Calculated properties

[DFT (r2SCAN)] SrPdSnSi2 [No. 107], recoil-free γ-ray resonance absorption by tin-119: Sn Mössbauer isomer shift with respect to CaSnO3 or SnO2 = 1.97 mm/s, QS(Sn) = 0.64 mm/s, principal component of the electric field gradient at the tin site = -7.67 ×10²¹ V/m², asymmetry parameter η of the Sn EFG tensor = 0.00